| formula | functional | remark | reaction energy (each species adsorbed separately) [eV] |
|---|---|---|---|
| dissociation of adsorbed CH2CC to adsorbed CHCC and H on Sc/Si-terminated ScSi(010) (unit cell with c < a < b) | r2SCAN+rVV10//rev-vdW-DF2 | not checked against measurements; the program warned about an electronic state | 0.18 |